DFT results

Within r2SCAN on HSE06 geometries, Ca_Hf–N_O in monoclinic hafnium(IV) oxide (0 charge state, spin-1/2, at the O site with 3 Hf neighbors at an average distance of 2.08 Å, near-C1 symmetry) is found to have a N↑ − N↓ summed over all Ca atoms of 0.03 electrons, a N↑ − N↓ summed over all Hf atoms of 0.00 electrons, a N↑ − N↓ summed over all N atoms of 0.70 electrons and a N↑ − N↓ summed over all O atoms of 0.27 electrons.